Calculated properties

the gas-phase reaction SbBr3 → SbBr2 + Br
functional: a collision-limit estimate on CCSD(T)//PBE0-D3(BJ)
remark: not checked against measurements
common logarithm of an upper bound on the high-pressure-limit rate constant in s⁻¹ at 200 °C: -12.0
common logarithm of an upper bound on the high-pressure-limit rate constant in s⁻¹ at 300 °C: -7.0
common logarithm of an upper bound on the high-pressure-limit rate constant in s⁻¹ at 400 °C: -3.4

decomposition of SiF4* into SiF3* and F* over the Mo/Si-terminated (110) facet of MoSi2 in its tetragonal phase
functional: rev-vdW-DF2
remark: this method missed its lab check; DFT didn't follow the whole path
activation barrier relative to the adsorbed reactant: 0.46 eV
transition-state energy relative to the gas-phase reactant: 0.18 eV

clean a-HfO2, etch step NF3(g) → 2 F (each on 1 Hf) + NF (on 1 O) (NF3 breaking its N-F bond), simulation cell with a 1.19 nm² cross-section parallel to the surface
functional: transition-state theory on rev-vdW-DF2//r2SCAN+rVV10
remark: not checked against measurements; one patch of a glass that a learned potential made
log10 of the reaction rate per free site (s⁻¹) from the gas at 1 Torr and 600 °C: 3.9

O vacancy with added 2 F near the interface of amorphous HfO2 on monolayer WSe2, distance from interface 1 into the amorphous HfO2: 2.0 Å
functional: HSE06+D3(BJ)
remark: one site in one model; not checked against measurements
total detachment energy of 2 F to free atoms at unchanged charge state 0: 12.95 eV

lutetium-doped HfO2 in the polar Pca2_1 phase, Lu on 12.5% of cation sites with compensating V_O on 3.12% of O sites, unstressed, one Hf28Lu4O62 SQS, uniform polarization inversion, polar → tetragonal → reversed polar
functional: r2SCAN+rVV10
remark: this method missed its lab check; the tetragonal structure is distorted; real films switch at far lower fields
forward intrinsic coercive field (maximum-slope estimate from the switching path): 14.0 MV/cm
E_c (intrinsic, max. path slope, backward): 7.7 MV/cm

single Ta_ad on clean Al2O3(0001) (α phase), not reacted with the substrate
functional: r2SCAN+rVV10
remark: this method missed its lab check
single-atom adsorption strength relative to the gas-phase atom (higher = more strongly bound): 3.80 eV

reaction Al(acac)Cl2* → Al(acac)Cl* + Cl* on Al-terminated θ-CuAl2(001), acac: acetylacetonate
functional: harmonic transition-state theory on optB88-vdW//rev-vdW-DF2
remark: the same calculation in rev-vdW-DF2 missed its lab check on barriers
log10 of the reactive sticking probability at 300 °C: 0.0

h-BN (space group No. 194), magnesium incorporated on the boron sublattice
functional: r2SCAN+rVV10 with HSE06 band edges
remark: such peaks were too low in GaN; this method missed its lab check on levels
photoluminescence peak energy for radiative recombination of a conduction-band electron with the defect in charge state 0: 2.74 eV

bare (0001)-oriented ruthenium surface, surface Ru atom (bonded to H and 9 Ru; level with the adsorbate-free surface's top heavy atom; one of 3 alike) beside the adsorbed product of the step aniline → NHPh* + H* (aniline dissociates at a bond to H), θ = 0.99 nm⁻²
functional: PBEsol ΔSCF on r2SCAN+rVV10 geometries
remark: its lab check passed, but had no case like this; the product may have lower forms
binding energy of the Ru 3d5/2 photoemission line (zero at the Fermi level, calibrated using one measured line): 279.70 eV
binding energy offset of the ruthenium 3d5/2 photoemission peak from the substrate's own peak: -0.29 eV

reaction TiCpCl3(g) + 5 AlH3(N(CH3)3)(g) → Al3Ti(s) + AlCp(g) + AlCl3(g) + 5 N(CH3)3(g) + 15/2 H2(g)
functional: ωB97M-V with measured sublimation enthalpies and rev-vdW-DF2's formation energy of the solid
remark: this method missed its lab check
heat of reaction at 298 K (ΔH): 0.61 eV

Ga1 N1, tin incorporated on the gallium sublattice, q = +1, without phonon-carrier scattering, orientational average
functional: r2SCAN + T-matrix and Boltzmann transport
remark: this method missed its lab check on dopants that give free carriers; the defect's scattering is probably a little low
κ_lat(300 K) at a defect concentration of 1×10¹⁷ cm⁻³: 240 W m-1 K-1
κ_L at 300 K with 1 × 10¹⁸ defects/cm³: 239 W m-1 K-1
300 K lattice thermal conductivity at a defect density of 1E19 cm-3: 225 W m-1 K-1
lattice heat conductivity for 1 × 10²⁰ defects per cubic centimetre at 300 K: 160 W m-1 K-1
κ_ph (T = 300 K, n_def = 1 × 10²¹ cm⁻³): 68.8 W m-1 K-1

gadolinium-doped ZrO2 in the polar Pca2_1 phase, Gd on 6.25% of cation sites with compensating V_O on 1.56% of O sites, Zr30Gd2O63 SQS supercell, one configuration, matched to the polar phase's (001) plane at +2% biaxial strain, own lowest-energy orientation
functional: r2SCAN+rVV10
remark: not checked against measurements
smallest of the three pseudocubic lattice parameters: 5.028 angstrom
intermediate pseudocubic lattice parameter: 5.190 angstrom
max(a_pc, b_pc, c_pc): 5.382 angstrom

Sn-doped tetragonal ZrO2 (P42/nmc) with 12.5% of the cation sites substituted, 0 GPa, Zr28Sn4O64 quasirandom supercell, single configuration
functional: r2SCAN+rVV10
effective coordination number of Sn: 5.5
mean bond distance of Sn to its bonded neighbours: 2.056 angstrom
effective coordination number of Zr: 6.4
mean bond distance of Zr to its bonded neighbours: 2.142 angstrom
effective coordination number of O: 3.1
mean bond distance of O to its bonded neighbours: 2.132 angstrom

non-crystalline In–Ga–Zn oxide with [In]:[Ga]:[Zn] = 2:3:1, O atom (of those within 4 Å) whose 1s level changes most at an O vacancy holding one H (charge +1)
functional: r2SCAN ΔSCF
remark: not checked against measurements; a learned potential made the glass; some sites include a lasting rearrangement of the glass
1σ spread of the O 1s core-level binding-energy shift over 6 sites: 0.34 eV

the aqueous cleavage of the Si-Si bond of SiH(OH)-Si on an edge of a ten-atom cage cut from silicon and capped with H, as on a (100) face (a cluster model of silicon) by F⁻, 3 further explicit waters, etchant at 1 mol/L, associative path
functional: ωB97M-V/SMD//B3LYP-D4
remark: this method missed its lab check; the change with temperature is unreliable
Gibbs free energy of activation ΔG‡ at 80 °C for the greatest climb from the reactants or any previously reached minimum: 56.2 kJ mol⁻¹
log10 of the per-bond transition state theory rate in s⁻¹ at 80 °C in 1 M etchant: 4.6

bare (110)-oriented molybdenum surface, surface Mo atom (bonded to 10 Mo, and to Al of the adsorbate; level with the adsorbate-free surface's top heavy atom) beside reacted AlMe2Cl (split into C2H6Al (on Mo) and Cl (on Mo)), θ = 0.89 nm⁻²
functional: RPBE ΔSCF on r2SCAN+rVV10 geometries
remark: its lab check passed, but had no case like this; other products may be lower
binding energy of the Mo 3d5/2 photoemission line (zero at the Fermi level, calibrated using one measured line): 227.61 eV
binding energy offset of the molybdenum 3d5/2 photoemission peak from the substrate's own peak: -0.29 eV